We ran HSE06 hybrid DFT on HfV3P2 (hafnium vanadium phosphide) (I4mm) and found that its cell volume per atom is 13.8 Å3/atom.

We ran r2SCAN meta-GGA on TaIr3Al2 (P4/mmm) and found that its electron-phonon resistivity at 300 K is 5.7 uOhm cm.